{"compound": "Ti2Rh5Si", "space_group": "Pbam, no. 55", "method": "DFT-PBEsol", "formation energy [eV/atom]": -0.92}
{"compound": "SrInP", "space_group": "P4/nmm, no. 129", "method": "DFT-HSE06", "remark": "doubtful: it includes the strain energy of another functional's geometry", "formation energy [eV/atom]": -0.78}
{"compound": "Ga2TeSe4", "space_group": "I4/m, no. 87", "method": "DFT-PBEsol", "formation energy [eV/atom]": -0.42}
{"compound": "Hf4S5SeTe2", "space_group": "Pm, no. 6", "system": "ultrathin sheet, 1-layer", "method": "SevenNet-l3i5 (machine-learned potential)", "remark": "doubtful: it includes the strain energy of another functional's geometry", "formation energy [eV/atom]": -1.37}